Within RPBE//r2SCAN+rVV10, the reaction Al(hfac)2* + Hhfac(g) → Al(hfac)3* + H* (on O) at a top Al atom (originally bonded to 3 O) on amorphous Al₂O₃ at zero adsorbate coverage (1.11 nm² supercell) (remark: not checked against measurements; a state may be metastable; crowded by its periodic images; one patch of a glass that a learned potential made) is found to have a reaction energy of the ligand's uptake of 0.22 eV. In₃Sr (P6₃/mmc, no. 194) (r2SCAN-optimized geometry) was studied in LAK, where its average carrier speed at the Fermi level equals 7.62 ×10⁵ m/s. Within r2SCAN, an O atom (bonded to 2 In and 1 Ga; 3.12 Å from the defect) at an O vacancy (charge 0; the missing O was bonded to 2 In, 1 Ga and 1 Zn; nearest metals Zn at 1.8 Å, In at 1.9 Å, In at 2.7 Å, Ga at 3.3 Å and Ga at 3.5 Å) in a-InGaZnO₄ (cooling rate 270 K/ps) (remark: such values missed their lab check; a learned potential made the glass; includes a lasting rearrangement of the glass) is found to have a C_Q(¹⁷O) of 6.19 MHz and a quadrupolar asymmetry of 0.24. Within r2SCAN+rVV10, the reaction Si-O + H2O → Si-OH + H-O of one molecule with one Si-O bond in vitreous MgSiO₃ (at one 1.62 Å bond picked as typical, with the attacked Si bonded to 4 O, and the leaving O to 1 Si and 2 Mg at angles of 98° and 130° to the bond, in the product) (remark: a learned potential made the glass; other bonds change too; the attacked bond doesn't fully break) is found to have a net Bader charge of the silicon atom under attack of 3.23 e, a net atomic charge of the leaving O from Bader analysis of -1.52 e, a net atomic charge of the molecule's O from Bader analysis of -1.48 e and a QTAIM charge of the transferred H atom of 0.66 e.